PdPt3Si4 (Cc) | PET-OMat-S (machine-learned potential) | bulk modulus 167 GPa
Mg2Sc2Co (I4/mmm) | PET-OMat-S (machine-learned potential) | bulk modulus 52 GPa
MgAs2 (Cmce) | GGA-PBEsol | bulk modulus 57 GPa
cubic perovskite LiTaO3 | GGA-PBEsol | bulk modulus 209 GPa; vs measured: LiTaO3 (trigonal, R3c): bulk modulus 126.36 GPa (298 K, adiabatic, Hill average of single-crystal elastic constants)
Cr2WCo5 (Cmmm) | r²SCAN (remark: doubtful) | bulk modulus 181 GPa
Ti5Rh4Pt (P4/mmm) | PET-OMat-S (machine-learned potential) | bulk modulus 184 GPa
CsRbNiH4 (I-4m2) | GGA-PBEsol | bulk modulus 14 GPa
HfRh5 (Cmmm) | MACE-MPA-0 (machine-learned potential) | bulk modulus 226 GPa
Ba4SrMgN2Bi2 (Cmmm) | SevenNet-0 (machine-learned potential) | bulk modulus 39 GPa
ordered RbMg0.5Zn0.5F3 (Fm-3m) | PET-MAD-S 1.6 (machine-learned potential) | bulk modulus 76 GPa
Ti8Ni3Ag (P4/mmm) | PET-OMat-S (machine-learned potential) | bulk modulus 128 GPa
ordered W0.5Mo0.5PAs (Cm) | PET-OMat-S (machine-learned potential) | bulk modulus 156 GPa